At the PBE0 level, a neutral oxygen monovacancy (V(O)) (site 4 of 5) in Sc2TiSiO7 in Cm, no. 8 (33 atoms per supercell) shows a calculated widest gap near the Fermi level of 3.496 eV and a calculated gap between filled and empty levels of 3.022 eV.
At the GGA-PBE level, HfWN2 in P-6m2, no. 187 shows a formation energy of -0.76 eV/atom.
According to SevenNet-l3i5+D3(BJ) (machine-learned potential), a sheet of AlSe in C2/m (2 layers) has a cleavage energy of 0.31 J/m2.
According to GGA-PBE, the (110) surface of beta-brass (CuZn) in Pm-3m (8.4 Å film) has a work function of 4.56 eV.
According to r²SCAN, Sc substituting for Y in tetragonal YC2 in I4/mmm (1 in 8) has a substitution energy of 0.55 eV.
According to GGA-PBEsol, a neutral tellurium monovacancy (V(Te)) (site 7 of 9) in a sheet of Bi5SbTe9 (30 atoms per supercell, pure elements as reference) has a formation energy of 1.32 eV.
At the GGA-PBEsol level, the (0001) surface of WSn2 in P6222 (10.0 Å film) shows a work function of 4.32 eV.
In the lab, bulk Ag (Fm-3m) shows a band gap of 0 eV (a metal, no gap). According to rSCAN, a (110) slab of silver (Ag) in Fm-3m, no. 225 (d_slab = 8.5 Å) has a calculated band gap of 0.00 eV.
As measured, undoped SnO2 (P42/mnm) has a band gap of 3.5 eV (approximate). At the HSE06@PBE level, a neutral oxygen monovacancy (V(O)) in tetragonal rutile tin dioxide (biaxial ε_∥ = +2% on (001), 24 atoms/cell) shows a calculated widest gap near the Fermi level of 1.741 eV and a calculated gap between filled and empty levels of 1.741 eV.
According to GGA-PBEsol, AgBiO2 in R-3m, no. 166 has a highest zone-centre vibration of the computed cell of 550.5 cm⁻¹.
According to GGA-PBEsol, MgZn3O4 in Pm-3m has a static dielectric constant of 20.3.
According to r²SCAN, the (100) surface of HfGeO4 in Cmmm (16.5 Å film) has a calculated band gap of 1.65 eV.